Calculations on GaB6As [C2] with PBEsol yield a DOS within ~0.4 eV of E_F of 0.133 states/eV per atom.
With PET-OMAD-S (machine-learned potential), we obtain for a (001) slab of ordered Ge0.5Si0.5O2 [P21, #4] (21.1 Å film) a surface formation energy of 1.6 J m-2.